Simulation summary

HSE06 ΔSCF on r2SCAN geometries run on monoclinic HfO₂ (P2₁/c), Ta-In pair (Ta_{Hf}–In_{Hf}), charge 0, atom: O with 1 Ta at 1.93 Å, 1 Hf at 2.08 Å and 1 In at 2.29 Å, 1.9 Å from the defect (remark: such values missed their lab check) finished: core-level O 1s binding-energy shift (relative to the same site in the perfect crystal) = 0.04 eV, core-level O 1s binding-energy shift (relative to the mean over O's sites in the perfect crystal) = -0.22 eV